monoclinic barium strontium calcium telluride (Ba3SrCa2Te6) [C2/m, no. 12]
functional: r²SCAN + SOC
undoped conductivity over relaxation time (900 K): 0.00034 ×10¹⁸ per Ω m s

monoclinic sodium zirconium selenide (Na2ZrSe3) [C2/m, no. 12]
functional: r²SCAN + SOC
undoped conductivity over relaxation time (best conducting, 900 K): 0.00061 ×10¹⁸ per Ω m s
undoped conductivity over relaxation time (second, 900 K): 0.00047 ×10¹⁸ per Ω m s
undoped conductivity over relaxation time (third, 900 K): 0.00021 ×10¹⁸ per Ω m s